Simulation summary

1. isolated Mo adatom on a pseudomorphic Ru monolayer on Pt(111): r2SCAN+rVV10 (remark: this method missed its lab check on metal adatoms; the program warned about an electronic state; the slab's magnetism may be an artefact; the added element's arrangement is assumed) adsorption energy from the free atom (negative if bound) -5.980 eV
2. reaction SiH2Cl2* → SiHCl2* + H* on Si-terminated tetragonal WSi2(112) precovered with 4.0 N(CH3)2 per nm², lateral cell area: 1.24 nm²: harmonic transition-state theory on r2SCAN+rVV10//rev-vdW-DF2 (remark: the same calculation in rev-vdW-DF2 missed its lab check on clean surfaces' barriers; the barrier may be too high, as the path starts above the reactants' lowest state) log10 of the forward rate constant in s⁻¹ (200 °C) 3.1, log10 of the forward rate constant in s⁻¹ (300 °C) 4.5, log10 of the forward rate constant in s⁻¹ (400 °C) 5.5, log10 of the backward rate constant in s⁻¹ (300 °C, per site at unit coverages) -0.2, log10 of the reaction probability per collision from the gas (300 °C, if the layer doesn't block it) -8.4
3. aqueous cleavage of the In-O bond of In(OH)2(H2O)-OSn(OH)3 (a cluster model of an oxide of In, Ga, Zn or Sn, such as IGZO or ITO) by H2O2 (keeping its O-O bond), alternative path (not the lowest found) with the incoming ligand adding to the metal first, 3 extra explicit waters, 1 M etchant: r2SCAN-D4/SMD//B3LYP-D4 (remark: this method missed its lab check; the metal has fewer neighbors than in many solids, so may react far more easily than its film; the metal may hold too few waters; ωB97M-V's barriers on metals are below measured ones; forms with a further bridge, which can be much lower, were left out) Gibbs energy barrier at 25 °C (largest rise from the reactants or any minimum reached first) 53.9 kJ/mol
4. H:Si(100)-2×1 with both atoms of every dimer singly terminated, reaction Si-H* + Zr(NEtMe)4 → Si-Zr(NEtMe)3* + HNEtMe (ligand exchange on a hydrogen-ended surface), lateral cell size 1.18 nm²: HSE06-D3(BJ)//r2SCAN+rVV10 (remark: crowded by its periodic images; its k-points omit Γ, so the gap may be too wide; the saddle covers only part of the step) calculated gap of the thin slab with its surface states (at the transition state) 2.04 eV
5. zincblende gallium arsenide, P replacing Ga, +2 charge state, Td symmetry: PBEsol at r2SCAN's lattice mean distance from P to 4 As neighbours (for the defect's P, 64-site cell, one k-point) 2.393 Å
6. pentatitanium trisilicide (P6_3/mcm, hexagonal), C on Si's site near Si on Ti's site, substituting one 4d Ti atom: PBEsol (remark: not checked against measurements; probably only metastable against splitting into two defects) formation energy relative to that of interstitial C next to a vacancy of Ti, vacancy on the 4d Ti site -0.98 eV
7. amorphous indium gallium zinc oxide with an atomic ratio of In:Ga:Zn = 1:2:1, O atom (bonded to 1 In, 2 Ga and 1 Zn; 2.75 Å from the defect) at interstitial H (charge -1; as H on metal; nearest metals In at 1.7 Å, Ga at 2.5 Å, Ga at 3.1 Å, Ga at 3.1 Å and In at 3.2 Å): r2SCAN (remark: not checked against measurements; a learned potential made the glass; usually not the lowest form at this charge; without the cell's charged background, about 0.2 eV higher per unit of positive charge; with the core hole its sign may differ) initial-state O 1s binding-energy shift (relative to its element's mean in the defect-free film) 0.32 eV, initial-state O 1s binding-energy shift (relative to the same atom without the defect) -0.48 eV
8. 4H-SiC (P63mc), Si on C's site next to interstitial C, 4H polytype, charge +1, spin 1/2, on the quasi-cubic site of C, about Cs symmetry: r2SCAN on HSE06 geometries (remark: this charge is never the stable one) net spin on all the C atoms 0.76 electrons, net spin on all the Si atoms 0.24 electrons
9. aqueous TaO(OH)2-OTaO(OH)2 + HF2⁻ reaction (Ta–O cleavage, Ta2O5 cluster model), 4 added explicit waters, c(etchant) = 1 mol/L, via initial addition of the new group to the metal: PBE0-D3(BJ)/SMD//B3LYP-D4 (remark: this method missed its lab check; includes the metal's uptake of water; the metal may hold too few waters; forms with a further bridge, which can be much lower, were left out) Gibbs energy of the reactant complex relative to the separated reactants (25 °C) -76.2 kJ/mol, Gibbs energy of the first transition state relative to the separated reactants (Ta-F forms, 25 °C) -48.8 kJ/mol, Gibbs energy of the first intermediate relative to the separated reactants (with the bond whole and a new group other than water on the metal, 25 °C) -105.7 kJ/mol, Gibbs energy of the second intermediate relative to the separated reactants (with the bond whole and a new group other than water on the metal, 25 °C) -129.9 kJ/mol, Gibbs energy of the third transition state relative to the separated reactants (2 H transfers, 25 °C) -87.0 kJ/mol, Gibbs energy of the third intermediate relative to the separated reactants (with the bond whole and a new group other than water on the metal, 25 °C) -105.2 kJ/mol
10. hydroxylated (0001) surface of α-Al2O3 at a bridging OH coverage of 15.3 nm⁻², band of the antisymmetric C-H stretch of CH3 bonded to Si (6 modes per cell) at the reacting site before the step O-SiMe3* + TiCl4 → O-TiCl3* + SiMe3Cl (earlier: SiMe3(NMe2) binds at O-H and loses NMe2 as HNMe2), A_cell = 1.4 nm²: r2SCAN+rVV10 (remark: such values missed their lab check in r2SCAN+rVV10) harmonic wavenumber (intensity-weighted mean) 3082 cm-1, anharmonic wavenumber (Morse estimate) 2953 cm-1, harmonic wavenumber with D in place of H 2279 cm-1
11. α-cristobalite SiO2(101) with 4.9 NH2 per nm², etch step (*O)3Si(NH2) + HF(g) → (*O)3SiF + NH3(g) (HF replacing NH2, with a neighbouring group of the surface as the proton's relay), 1.63 nm² cell: rev-vdW-DF2//r2SCAN+rVV10 (remark: not checked against measurements; the surface is metastable, as it has a lower form) adsorption energy before reaction (negative if bound) -0.65 eV, reaction energy (from the separated reactants to the separated products) -0.75 eV, reaction energy (from the separated reactants to the adsorbed products, before desorption) -1.02 eV, desorption energy of the gaseous product 0.27 eV
12. gas-phase protolysis Ru(CH3)Cp(CO)2 + HBr → RuCpBr(CO)2 + CH4: transition-state theory with Eckart tunneling on ωB97M-V//ωB97X-D3(BJ) (remark: this method missed its lab check on rates) log10 of the rate constant in cm³ molecule⁻¹ s⁻¹ (100 °C, high-pressure limit) -22.8, log10 of the rate constant in cm³ molecule⁻¹ s⁻¹ (200 °C, high-pressure limit) -20.8, log10 of the rate constant in cm³ molecule⁻¹ s⁻¹ (300 °C, high-pressure limit) -19.5, log10 of the rate constant in cm³ molecule⁻¹ s⁻¹ (400 °C, high-pressure limit) -18.6
13. chlorine interstitial in a-Ga2O3, at a site where it rests at charge -1 as a chloride ion, with Cl bonded to Ga at 2.33 Å, Fermi level at the conduction band minimum, against ½Cl2: HSE06 (remark: a learned potential made the glass; not checked against measurements; one site in one model; includes a lasting rearrangement of the glass) formation energy (charge -1) -1.77 eV
14. amorphous InZnO_x (In/Zn = 5/1), Zn atom (bonded to 5 O; to 4 O without the defect; 3.37 Å from the defect) at an O vacancy holding two H (charge 0; as two H on metals; the missing O was bonded to 3 In; nearest metals In at 1.8 Å, In at 2.3 Å, In at 2.4 Å, In at 3.1 Å and In at 3.3 Å): LAK on r2SCAN geometries (remark: such values missed their lab check; a learned potential made the glass) quadrupole coupling C_Q of ⁶⁷Zn 28.7 MHz
15. gas-phase dissociative electron attachment e⁻ + Zr(NMe2)3(O2CH) → Zr(NMe2)3⁻ + O2CH: B2GP-PLYP-D3(BJ)//ωB97X-D3(BJ) (remark: not checked against measurements) thermochemical threshold energy at 0 K 5.72 eV
16. amorphous HfO2 with 6.7 OH per nm², then modified (OH replaced by Cl: 1.7 per nm²), recoil ejection of Cl from the surface, kick along the outward normal to the Cl atom, which has 2 Cl-Hf bonds to the surface and lies 2.32 Å below the highest atom, 1.19 nm² cell at 0 K, one trajectory after a recoil of 6.859 eV: r2SCAN molecular dynamics (remark: a learned potential made the glass) greatest force pulling the Cl back 1.56 eV/Å, rise of the Cl at the greatest force 0.96 Å, angle of its flight from the normal (as the Cl comes clear) 9 degrees, kinetic energy of its lateral motion (as the Cl comes clear) 0.07 eV, kinetic energy of the slab (as the Cl comes clear) 0.26 eV, largest displacement in the slab (as the Cl comes clear) 1.20 Å
17. Ti(CH3)Cl3 adsorbed on aluminum-terminated Al3Ti(110) after deposition of 17.1 at./nm² of aluminum, lateral cell area: 1.4 nm²: RPBE//rev-vdW-DF2 (remark: the same calculation in rev-vdW-DF2 missed its lab check on clean surfaces; the clean surface was searched harder than the layer; it binds differently on the clean surface) change in adsorption energy from the clean surface (positive if weaker) 1.14 eV
18. ZnO (P63mc) with Lu on 1.39% of the Zn sites (5.9×10²⁰ cm⁻³), periodic array of neutral dopants, at the undoped r2SCAN lattice, no spin-orbit coupling: TASK on r2SCAN geometries (remark: not checked against measurements) band velocity relative to the undoped band's (corrected for the array's band folding, at the Fermi surface) 1, spectral weight kept by the unfolded band (at the Fermi surface) 99 %, share of the band on Lu (at the Fermi surface) 0.7 %, share of the band on the replaced atom before doping (at the Fermi surface) 0.7 %
19. GeO2 (amorphous), one H2 molecule, solute at rest in its lowest-energy site in one amorphous cell, centred 3.03 Å from the nearest atom of the solute-free host, minimum solute–host separation r(H–O) = 2.83 Å: r2SCAN+rVV10 (remark: a learned potential made the glass) harmonic wavenumber of the guest with the glass held still (highest mode) 4360 cm-1, harmonic wavenumber of the guest with the glass held still (2nd highest mode) 330 cm-1, harmonic wavenumber of the guest with the glass held still (3rd highest mode) 190 cm-1, harmonic wavenumber of the guest with the glass held still (4th highest mode) 170 cm-1, harmonic wavenumber of the guest with the glass held still (5th highest mode) 130 cm-1
20. substitutional W on the Ta site 3.7 Å below the N-terminated ε-TaN(10-11) surface: RPBE on rescaled rev-vdW-DF2 geometries (remark: the same calculation in rev-vdW-DF2 missed its lab check on pure metals) substitution energy (W taken from solid W, Ta returned to solid Ta) 2.19 eV
21. amorphous indium gallium zinc oxide with an atomic ratio of In:Ga:Zn = 2:3:1, O atom (bonded to 2 In and 1 Zn; 3.23 Å from the defect) at an O vacancy holding one H (charge +1; as H on metal; the missing O was bonded to 2 Ga and 1 Zn; nearest metals Ga at 1.7 Å, Ga at 1.7 Å, Zn at 2.6 Å, Ga at 3.5 Å and Zn at 3.5 Å): r2SCAN (remark: not checked against measurements; a learned potential made the glass; includes a lasting rearrangement of the glass; without the cell's charged background, about 0.2 eV higher per unit of positive charge; with the core hole its sign may differ) initial-state O 1s binding-energy shift (relative to its element's mean in the defect-free film) -0.33 eV, initial-state O 1s binding-energy shift (relative to the same atom without the defect) 0.06 eV
22. Ti on Ga's site with added H near the interface of amorphous Al2O3 on β-Ga2O3(-201), at a depth of 2.3 Å inside the β-Ga2O3, measured from interface 1: HSE06 (remark: one site in one model; its depth differs with its charge; not checked against measurements) transition level above valence band of β-Ga2O3 (+2/+1) 3.36 eV
23. amorphous indium gallium zinc oxide with an atomic ratio of In:Ga:Zn = 2:1:3, In atom (bonded to 5 O; 3.44 Å from the defect) at interstitial H (charge -1; as H on metal; nearest metals Ga at 1.6 Å, Zn at 1.9 Å, Zn at 3.1 Å, In at 3.2 Å and In at 3.3 Å): LAK on r2SCAN geometries (remark: such values missed their lab check, which had only other elements; a learned potential made the glass; usually not the lowest form at this charge; includes a lasting rearrangement of the glass) quadrupole coupling C_Q of ¹¹⁵In 167 MHz
24. amorphous GaZnO_x (Ga/Zn = 5/1), Ga atom (neighbours O at 1.85, 1.92, 1.92, 1.94 and 2.02 Å; nearest metal Ga at 2.88 Å; 4.95 Å from the defect) at an O vacancy with one H 2.3 Å away (charge 0; as H on metal; the missing O was bonded to 3 Ga; the metals nearest to the vacant site are Ga at 1.8 Å, Ga at 2.0 Å, Ga at 2.2 Å, Ga at 3.1 Å and Zn at 3.4 Å): HSE06 on r2SCAN geometries (remark: a learned potential made the glass; this form is never the stable one in HSE06) net s spin on the atom (in its PAW sphere) 0.003 electrons, net p spin on the atom (in its PAW sphere) 0.002 electrons, net d spin on the atom (in its PAW sphere) 0.001 electrons
25. CH3O adsorbed on Mo(110) with a precoverage of 4.5 N(CH3)2 nm⁻², lateral cell area: 1.12 nm²: r2SCAN+rVV10//rev-vdW-DF2 (remark: the same calculation in rev-vdW-DF2 missed its lab check on clean surfaces; the layer rearranges into a higher form than its reference, and a lower one may exist) formation energy (against CH4(g), H2O(g) and H2(g)) -0.12 eV, change in adsorption energy from the clean surface (positive if weaker) 0.45 eV
26. protonolysis reaction GaF3(g) + CH3SH(g) → Ga(CH3S)F2(g) + HF(g): ωB97X-D3(BJ) Ga-F distance (reacting bond in the first reactant) 1.73 Å, Ga-F Mayer bond order (reacting bond in the first reactant) 1.06, Hirshfeld charge on the Ga in the first reactant 0.83 e, H-S distance (reacting bond in the second reactant) 1.34 Å, H-S Mayer bond order (reacting bond in the second reactant) 0.98
27. interstitial O near the interface of monoclinic HfO2(001) on amorphous SiO2, 5.2 Å into the amorphous SiO2 from interface 2, bonded to 1 O + 2 Si at charge +1, bonded to 2 Si at charge -2: HSE06 (remark: one site in one model) net spin moment (charge state -1) 1 μB, length of the O atom's shortest bond, to Si (charge state -1) 1.642 Å, intrinsic atomic orbital (IAO) charge of the O atom (charge state -1) -0.52 e, largest Hirshfeld spin of one atom, on O (charge state -1) 0.80 μB
28. gaseous Sc(OH)(OEt)2⁺, doublet, cation of: diethoxo(hydroxo)scandium: ωB97X-D3(BJ) Hirshfeld charge on the Sc atom 0.94 e, Hirshfeld charge on the hydroxo ligand -0.20 e, least positive Hirshfeld charge on one ethoxo ligand -0.12 e, most positive Hirshfeld charge on one ethoxo ligand 0.38 e, Hirshfeld spin population on the Sc atom 0.01, Hirshfeld spin population on the hydroxo ligand 0.01
29. (0001) face of β-Si3N4 bearing 6.0 NH2 and 6.0 NH per 100 Å², reaction N-H* + Ti(OMe)4 → N-Ti(OMe)3* + MeOH (first ligand exchange), lateral cell size 1.50 nm²: r2SCAN+rVV10 (remark: not checked against measurements) adsorption energy before reaction (negative if bound) -0.98 eV, reaction energy (from the separated reactants to the separated products) 0.09 eV, reaction energy (from the separated reactants to the adsorbed products, before desorption) -0.50 eV, desorption energy of the gaseous product 0.59 eV
30. aqueous-phase scission of the silicon–oxygen bond in Si(OH)2F-OSi(OH)3 (a molecular model for SiO2) by HF, no further explicit waters, etchant at 1 mol/L, associative path: ωB97M-V/C-PCM//B3LYP-D4 (remark: this method missed its lab check; the change with temperature is unreliable) log10 of the Eyring rate per bond in s⁻¹ (80 °C, 1 mol/L of etchant) -2.9
31. the reaction N2H4* → NH2NH* + H* on Ru(10-15) precovered with 1.8 (EtCp) per nm², 1.69 nm² cell: optB88-vdW//rev-vdW-DF2 (remark: the same calculation in rev-vdW-DF2 missed its lab check on clean surfaces' barriers; the clean surface's cell may differ in width) energy of the transition state less that on the clean surface, both relative to the gas 0.47 eV
32. perovskite PbTiO3 with 6 Zr for Ti in 8 formula units, one quasi-random cell, stress-free: r2SCAN+rVV10 (remark: not checked against measurements) energy relative to 0.25 perovskite PbTiO3 + 0.75 perovskite PbZrO3 37.7 meV per formula unit